{"compound": "Pb3IF5", "space_group": "P4/nmm", "method": "r2SCAN+rVV10", "remark": "without LO-TO splitting", "top optical phonon [cm-1]": 336}